LDA run on Ti17CuAg9 [I4mm] finished: DOS near EF (about ±0.4 eV) = 0.868 states/eV per atom